Compound; Symmetry; System; Theory; Remark; Defect formation energy [eV]
tetragonal LuCu5; I-4m2; neutral antisite lutetium on the copper sublattice (Lu_Cu) (6-fold site), -2% biaxial (001) strain, 24-atom supercell, Cu-rich conditions; PET-OMat-S (machine-learned potential); -; 2.61
WMoSe4; P-6m2; neutral W-on-Se antisite (next to 3 Mo), 24-atom cell, from the pure elements; r2SCAN+rVV10; doubtful: it includes the strain energy of another functional's geometry; 6.23
ThCu2Si2; I4/mmm; neutral Cu interstitial, 25-atom cell, from the pure elements; r2SCAN+D3(BJ); -; 3.40
YSc3AlN5; Cm; neutral N interstitial, 30-atom cell, from the pure elements; TPSS; doubtful: it includes the strain energy of another functional's geometry; 2.06
rhombohedral GaAlSb2; R3m; neutral antisite gallium on the aluminum sublattice (Ga_Al), vs. pure elements, 28 atoms/cell; MACE-MPA-0 (machine-learned potential); -; 0.02
Nb6AlGa; Pm-3; neutral Al-on-Nb antisite, 32-atom cell, from the pure elements; PET-OMAD-S (machine-learned potential); -; -0.35
triclinic MoReS2Se2; P1; neutral molybdenum self-interstitial (Mo_i), vs. pure elements, 24 atoms/cell; rev-vdW-DF2; doubtful: it includes the strain energy of another functional's geometry; 2.62
Si3C2Ge; C2; neutral C vacancy (site 2 of 3), 36-atom cell, from the pure elements; MACE-MPA-0 (machine-learned potential); -; -0.45